DFT results

## orthorhombic Al3Ni2 (space group Immm), biaxially strained by +1% in the (100) plane
DFT (r2SCAN) results
longest distance from Al to its first shell of neighbours: 3.129 Å
strain normal to the (100) plane: -0.903 %

## orthorhombic Al2NP (space group Pmc21), biaxially strained by -3% in the (010) plane
DFT (r2SCAN) results
longest distance from Al to its first shell of neighbours: 1.947 Å
strain normal to the (010) plane: 2.325 %

## monoclinic CdAlSiN3 (space group P21), biaxially strained by -3% in the (100) plane
hybrid DFT (HSE06) results
longest distance from Al to its first shell of neighbours: 1.879 Å
strain normal to the (100) plane: 2.414 %

## orthorhombic Al4As3Sb (space group Pmm2), biaxially strained by +0.5% in the (001) plane
DFT (r2SCAN) results
longest distance from Al to its first shell of neighbours: 2.645 Å
strain normal to the (001) plane: -0.478 %

## orthorhombic Co3Al2Ge2 (space group Immm), biaxially strained by +0.5% in the (100) plane
DFT (r2SCAN) results
longest distance from Al to its first shell of neighbours: 3.003 Å
strain normal to the (100) plane: -0.353 %

## orthorhombic Al2PSb (space group Pmc21), at a pressure of 6 GPa
DFT (r2SCAN) results
longest distance from Al to its first shell of neighbours: 2.599 Å
change in volume: -7.046 %

## Cr2FeAl (space group Pmmm), -1.2% biaxial strain in the (001) plane
DFT-PBEsol results
remark: doubtful
longest distance from Al to its first shell of neighbours: 2.859 Å
strain normal to the (001) plane: 0.765 %

## TiSi2-type RuAl2, +1.5% axial strain in the [010] direction
hybrid DFT (HSE06) results
longest distance from Al to its first shell of neighbours: 2.771 Å
mean transverse strain: -0.244 %

## Al4AsSbBi2 (space group P2/m), at 0.5 GPa
DFT-PBEsol results
longest distance from Al to its first shell of neighbours: 3.038 Å
change in volume: -0.758 %